Q: What does transition-state theory on r2SCAN+rVV10 give for the reaction O-H* + Ru(EtCp)2 → O-Ru(EtCp)* + EtCpH (Ru(EtCp)2 = bis(ethylcyclopentadienyl)ruthenium) at a full inhibitor layer of bis(dimethylamino)dimethylsilane (bound by SiMe2(NMe2)2 + H* → SiC4H12N* + C2H7N; 0.7 per nm²) on model SiOCH: methylated a-SiO2, 2.8 Si-CH3 nm⁻², 1.4 OH nm⁻² (1.45 nm² cell, gas at 10 Pa) (remark: not checked against measurements; an unconfirmed saddle; one patch of a glass that a learned potential made; the slab may have a lower form; with estimated vibrations)?
A: The Arrhenius activation energy of the reaction from the adsorbed state (250 °C) is 2.33 eV, the log10 of the prefactor of the reaction from the adsorbed state in s⁻¹ (250 °C) is 13.2, the log10 of the rate constant of the reaction from the adsorbed state in s⁻¹ (250 °C) is -9.3, the log10 of the reverse rate constant in s⁻¹ (250 °C) is 7.7 and the log10 of the reaction probability per collision (250 °C) is -22.7.